Boltzmann equation in PET-MAD, on a structure that the potential relaxed and DFT didn't predicts that MgCd₂Te₃ (space group Cc, No. 9) (temperature: 300) has a proportion of heat-carrying phonon scattering due to 4-phonon interactions at 300 K (Peierls-Boltzmann equation, machine-learning force field) of 23.7 %, a thermal-conductivity-weighted median phonon mean free path at 300 K from the BTE with a machine-learning interatomic potential of 165.2 nm, an a-axis lattice thermal conductivity at 300 K (BTE, machine-learned potential) of 3.87 W/(m·K), a MLIP-based phonon thermal conductivity in the b direction at 300 K from Boltzmann transport theory of 3.30 W/(m·K) and a lattice thermal conductivity along [001] at 300 K obtained by solving the BTE with MLIP force constants of 4.40 W/(m·K).